DFT results

1. CsCdRuBr6 in C2: r2SCAN+rVV10 mean Bader basin volume (Cs) 39.6 Å³, mean Bader basin volume (Cd) 17.1 Å³, mean Bader basin volume (Ru) 14.8 Å³, mean Bader basin volume (Br) 36.4 Å³
2. CaCd2 in Imma: r²SCAN width of hyperbolic range 0.00 eV, mean interband ε2 from 800 to 2500 nm 32
3. Rh2CuSn in P4/mmm, No. 123: r²SCAN electrons per atom (filled shells, Sn 5p) 2.6, band centre from the Fermi level (filled shells, Sn 5p) -4.48 eV
4. Co5PdS8 in F-43m: r²SCAN absorption of a small sphere in water (400 to 700 nm) 16 μm²/μm³, absorption of a small sphere in water (700 to 1350 nm) 7.0 μm²/μm³